{"compound": "Fe(C10H12N2O8)(OH)²⁻ (aq)", "system": "distorted pentagonal bipyramidal, sextet, ligand bound by 2 amine N and 4 carboxyl O; ligand, in any protonation state: ethylenediaminetetraacetate", "method": "ωB97M-V/SMD//B3LYP-D4 with no outer waters", "minimum WBI of the Fe–O bonds to the ligand's carboxyl donor atoms": 0.19, "max WBI(Fe–O_carboxyl)": 0.29, "Wiberg bond order between iron and the ligand's amine nitrogen": 0.16, "iron–hydroxo Wiberg bond order (WBO)": 0.49}